First-principles data

Calculations on tetragonal Pd2CaGe2 in P4/nmm, tetragonal with r²SCAN yield an absorptive part of the interband relative permittivity at 3 eV of 4.4 and an absorptive part of the interband relative permittivity at 5 eV of 7.0.
Calculations on orthorhombic PtNb14Ta in Cmmm, orthorhombic with r²SCAN yield an intensity reflection coefficient at 450 nm of 55 %, an intensity reflection coefficient at 550 nm of 61 %, an intensity reflection coefficient at 633 nm of 65 % and an intensity reflection coefficient at 650 nm of 66 %.